DFT-r2SCAN gives an asymmetric Σ3 (55-1)/(117) [1-10] tilt boundary in diamond-cubic carbon (remark: not checked against measurements) a work of cleaving the perfect crystal on the boundary's planes of 10.90 J/m².